Mg3Ni2In2 (R-3m) / PET-OMat-S (machine-learned potential) / energy of formation -0.17 eV/atom
Bi2Se3 (R-3c, rhombohedral) / PET-MAD-S 1.6 (machine-learned potential) / energy of formation -0.39 eV/atom; vs experiment: Bi2Se3 (R-3m): formation enthalpy = -0.291 eV/atom (298 K, high-temperature calorimetry)